Q: What does a mean-field microkinetic model on optB88-vdW//rev-vdW-DF2 (worse than guessing on published processes) give for thermal ALD of TiSi2 onto the (131) surface of C54 TiSi2 (a < b < c axis convention), Si/Ti-terminated, from Ti[CH3CH(CH3)O]4 and then SiH2Cl2 (doses: 10 Pa for 2 s then 100 Pa for 10 s, with 5 s purges) (remark: this model missed its lab check; growth from the precursor alone may be false; the model has no sink for the precursor's carbon, so any that stays limits growth; saturation is unsure, as dense layers rebuild the surface; no growth of TiSi2, with solid SiC favoured; that may be false, as this functional puts deposition too far uphill)?
A: The net Si growth per cycle (400 °C) is 0.00 atoms/nm² and the net Ti growth per cycle (400 °C) is 0.00 atoms/nm².